First-principles data

RPBE//rev-vdW-DF2 run on splitting of CCHCHCCHCC* into co-products CCHCHC* and CHCC* on the (110) face of molybdenum (remark: not checked against measurements) finished: reaction energy (each species adsorbed separately) = -0.13 eV
RPBE//rev-vdW-DF2 run on CH2CHO* → CH2CO* + H* on Ru(0001) (remark: not checked against measurements) finished: reaction energy (each species adsorbed separately) = -0.32 eV
optB88-vdW//r2SCAN+rVV10 run on amorphous SiO2 surface bearing 4.1 OH groups per nm², reaction O-H* + HfI4 → O-HfI3* + HI at a full inhibitor layer of acetic acid (bound by AcOH + OH* → C2H3O2* + H2O; 3.4 per nm²), less one molecule per cell,, A = 1.45 nm² per cell (remark: not checked against measurements; one patch of a glass that a learned potential made; the slab has a lower form) finished: reaction energy (from the separated reactants to the adsorbed products) = -1.26 eV